* Cu3Ni3Ti2 (space group #155): RPA@r²SCAN formation energy -0.2 eV/atom